ordered Mg₀.₇₅Hg₀.₂₅O (space group Cmmm, orthorhombic) by PBE+D3(BJ) (remark: doubtful) -> reciprocal of the direction-averaged inverse hole effective mass 0.965 m₀
Ba₃Ru₂SnO₉ (space group Cmmm, orthorhombic) by GGA-PBEsol (remark: doubtful: it includes the strain energy of another functional's geometry) -> E_form -2.05 eV/atom
rutile hafnia (space group P4₂/mnm, tetragonal), +1% biaxial strain in the (001) plane by GGA-PBE -> lattice constant a 4.908 angstrom, lattice parameter c 3.205 angstrom, crystal density 9.054 g/cm³, nearest-neighbor distance averaged over all atoms 2.097 angstrom, distance from oxygen to the closest atom in its first coordination shell 2.097 angstrom, longest O bond length in the first coordination shell 2.118 angstrom [expt.: unstrained HfO2 (phase not stated): density = 10.2 g/cm³]
cubic perovskite SnTiO₃ by LDA -> Voigt–Reuss–Hill shear modulus 98.25 GPa, E_VRH 254.2 GPa, elastic stiffness constant C11 348.7 GPa, elastic stiffness constant C12 133.2 GPa, elastic stiffness constant C44 92.38 GPa